| crystal | space group | case | functional | remark | defect formation energy [eV] |
|---|---|---|---|---|---|
| RhAl5 | Amm2, no. 38 | neutral Rh(Al) defect (site 3 of 5), Rh-rich limit, 36-atom supercell | PBE | doubtful: it includes the strain energy of another functional's geometry | -2.54 |